Calculated properties

PbBiGaHf2Ti3O16 (P-1), (22-1) surface by band alignment in G0W0 (on r2SCAN's bands) -> G0W0 ionization potential 8.54 eV, depth of the G0W0 conduction band minimum below the vacuum level at the most stable surface 5.33 eV
CaAlGeN₃ (No. 4), (101)-oriented surface by band alignment in G0W0 (on r2SCAN's bands) -> G0W0 ionization potential 6.44 eV, EA (G0W0) 1.37 eV
AlSbO4 (I41md), (100) surface by band alignment in G0W0 (on r2SCAN's bands) -> G0W0 ionization potential 9.84 eV, depth of the G0W0 conduction band minimum below the vacuum level at the most stable surface 5.42 eV
NaLuP2S6 (C2), (001) surface by band alignment in G0W0 (on r2SCAN's bands) -> G0W0 ionization potential 8.02 eV, depth of the G0W0 conduction band minimum below the vacuum level at the most stable surface 3.70 eV
tetragonal BiOBr (No. 129), (001)-oriented surface by band alignment in G0W0 (on r2SCAN's bands) -> G0W0 ionization potential 8.41 eV, depth of the G0W0 conduction band minimum below the vacuum level at the most stable surface 4.84 eV [measured: BiOBr (P4/nmm): ionisation energy = 5.94 eV (as-prepared powder, UPS)]
KNaTlAlF₆ (No. 216), (110)-oriented surface by G0W0 from r2SCAN, with the vacuum from r2SCAN (remark: about 1.5 eV less on a face of like energy) -> G0W0 ionization potential 8.84 eV, EA (G0W0) -0.11 eV
Cs₂LiAlAs₂ (No. 72), (010)-oriented surface by band alignment in G0W0 (on r2SCAN's bands) -> G0W0 ionization potential 2.25 eV, EA (G0W0) -0.34 eV
TiSi(P₂O₇)₂ (No. 147), (10-10)-oriented surface by band alignment in G0W0 (on r2SCAN's bands) (remark: about 2.6 eV less on a face of like energy) -> G0W0 ionization potential 12.93 eV, depth of the G0W0 conduction band minimum below the vacuum level at the most stable surface 6.66 eV
RbPb2IBr4 (I4/mcm), (102) surface, against: water by band alignment in G0W0 (on r2SCAN's bands) (remark: about 0.8 eV more on a face of like energy) -> G0W0 ionization potential 7.50 eV, EA (G0W0) 3.39 eV, E(O2/H2O) − E_VBM (G0W0, pH 7) 2.25 eV
Ra₂P₂S₆ (No. 164), (0001)-oriented surface by band alignment in G0W0 (on r2SCAN's bands) -> G0W0 ionization potential 6.58 eV, EA (G0W0) 2.96 eV
Ga₃IO₈ (No. 65), (010)-oriented surface by band alignment in G0W0 (on r2SCAN's bands) -> G0W0 ionization potential 9.14 eV, depth of the G0W0 conduction band minimum below the vacuum level at the most stable surface 6.77 eV
V₂W₂O₁₁ (No. 2), (10-1)-oriented surface by band alignment in G0W0 (on r2SCAN's bands) (remark: a learned potential puts a cut that couldn't be used 0.22 J/m² lower) -> G0W0 ionization potential 8.88 eV, depth of the G0W0 conduction band minimum below the vacuum level at the most stable surface 6.53 eV
LaAlTeO₆ (No. 163), (10-12)-oriented surface by band alignment in G0W0 (on r2SCAN's bands) -> G0W0 ionization potential 9.23 eV, depth of the G0W0 conduction band minimum below the vacuum level at the most stable surface 2.66 eV
GeO₂ (No. 61), (210)-oriented surface by band alignment in G0W0 (on r2SCAN's bands) -> G0W0 ionization potential 9.82 eV, depth of the G0W0 conduction band minimum below the vacuum level at the most stable surface 4.89 eV
rock-salt ScN, (100)-oriented surface by band alignment in G0W0 (on r2SCAN's bands) -> G0W0 ionization potential 4.37 eV, depth of the G0W0 conduction band minimum below the vacuum level at the most stable surface 3.29 eV
CaHg₂Cd₂O₄(OH)F (No. 12), (001)-oriented surface by band alignment in G0W0 (on r2SCAN's bands) -> G0W0 ionization potential 7.81 eV, depth of the G0W0 conduction band minimum below the vacuum level at the most stable surface 5.04 eV
Al4Ge3Sb4SiO24 (Cmm2), (100) surface by band alignment in G0W0 (on r2SCAN's bands) -> G0W0 ionization potential 9.84 eV, depth of the G0W0 conduction band minimum below the vacuum level at the most stable surface 4.89 eV
Cd7Zn2(OH)Se2S6Cl (P21/m), (001) surface by band alignment in G0W0 (on r2SCAN's bands) -> G0W0 ionization potential 8.03 eV, EA (G0W0) 5.46 eV
chalcopyrite LiGaTe₂, (110)-oriented surface, against: water by band alignment in G0W0 (on r2SCAN's bands) (remark: about 0.3 eV less on a face of like energy) -> G0W0 ionization potential 6.51 eV, EA (G0W0) 3.56 eV, E(O2/H2O) − E_VBM (G0W0, pH 7) 1.26 eV
RbGaTe₂ (No. 140), (110)-oriented surface by band alignment in G0W0 (on r2SCAN's bands) (remark: about 2.2 eV more on a face of like energy) -> G0W0 ionization potential 4.02 eV, depth of the G0W0 conduction band minimum below the vacuum level at the most stable surface 1.95 eV
ordered BeSn₀.₅Si₀.₅As₂ (No. 82), (110)-oriented surface by band alignment in G0W0 (on r2SCAN's bands) -> G0W0 ionization potential 5.89 eV, depth of the G0W0 conduction band minimum below the vacuum level at the most stable surface 4.36 eV
HgF₂·H₂O (No. 62), (101)-oriented surface by band alignment in G0W0 (on r2SCAN's bands) -> G0W0 ionization potential 10.33 eV, depth of the G0W0 conduction band minimum below the vacuum level at the most stable surface 5.69 eV
AgCO₂ (No. 14), (001)-oriented surface by band alignment in G0W0 (on r2SCAN's bands) (remark: the crystal distorts in a learned potential) -> G0W0 ionization potential 7.24 eV, depth of the G0W0 conduction band minimum below the vacuum level at the most stable surface 2.84 eV
Ga₂O₃ (No. 166), (0001)-oriented surface by band alignment in G0W0 (on r2SCAN's bands) (remark: the crystal distorts in a learned potential) -> G0W0 ionization potential 9.71 eV, depth of the G0W0 conduction band minimum below the vacuum level at the most stable surface 4.81 eV [measured: Ga2O3 (β): electron affinity = 4 eV (bulk)]
Cd₆Zn(SH)S₆Cl (No. 31), (010)-oriented surface by band alignment in G0W0 (on r2SCAN's bands) (remark: about 1.0 eV less on a face of like energy) -> G0W0 ionization potential 8.12 eV, depth of the G0W0 conduction band minimum below the vacuum level at the most stable surface 5.39 eV
InCrNbO₇ (No. 147), (0001)-oriented surface by band alignment in G0W0 (on r2SCAN's bands) -> G0W0 ionization potential 9.84 eV, depth of the G0W0 conduction band minimum below the vacuum level at the most stable surface 5.78 eV
V₂W₈Mo₂O₃₅ (No. 2), (010)-oriented surface by band alignment in G0W0 (on r2SCAN's bands) (remark: a learned potential puts a cut that couldn't be used 0.38 J/m² lower) -> G0W0 ionization potential 8.66 eV, depth of the G0W0 conduction band minimum below the vacuum level at the most stable surface 5.94 eV
BeF₂ (No. 166), (0001)-oriented surface by band alignment in G0W0 (on r2SCAN's bands) -> G0W0 ionization potential 14.33 eV, EA (G0W0) 0.23 eV
Ga₃SbO₆F₂ (No. 65), (100)-oriented surface by band alignment in G0W0 (on r2SCAN's bands) (remark: about 0.3 eV more on a face of like energy) -> G0W0 ionization potential 9.80 eV, depth of the G0W0 conduction band minimum below the vacuum level at the most stable surface 5.56 eV
Hg(UO₂)₂(SeO₄)₃ (No. 2), (001)-oriented surface by band alignment in G0W0 (on r2SCAN's bands) (remark: from the mean of two faces 0.6 eV apart) -> G0W0 ionization potential 9.37 eV, EA (G0W0) 4.16 eV
GaAsO₄ (No. 63), (112)-oriented surface by band alignment in G0W0 (on r2SCAN's bands) -> G0W0 ionization potential 9.63 eV, depth of the G0W0 conduction band minimum below the vacuum level at the most stable surface 4.68 eV
GeSi₁₁C₁₂ (No. 26), (010)-oriented surface, against: water by band alignment in G0W0 (on r2SCAN's bands) -> G0W0 ionization potential 6.34 eV, EA (G0W0) 2.97 eV, CBM energy above the H⁺/H₂ redox level at pH 7 (G₀W₀) 1.05 eV, E(O2/H2O) − E_VBM (G0W0, pH 7) 1.09 eV, lower of the G0W0 driving forces for HER and OER on the most stable facet at pH 7 1.05 eV